First-principles data

Crystal & Symmetry & Case & experimental value & Theory & Result \\
\hline
Co & Fm-3m & (001) surface, 15.6 Å film & Co (Fm-3m): mean surface energy 2.282 J/m² (high temperature, near melting point) & DFT-PBEsol & surface energy γ 2.97 J m-2 \\
Mg5Zn3Se6Te2 & P1 & - & - & HSE06@PBE & theoretical band-gap energy 2.59 eV \\
HfTi5N6 & C2/m & (100)-oriented surface, 9.0 Å film & - & MACE-MPA-0 (machine-learned potential) & surface energy γ 2.51 J m-2 \\
CaF2 & Fm-3m & - & static permittivity 6.85 (at audio frequency) & DFT-PBEsol & static k value 7.8 \\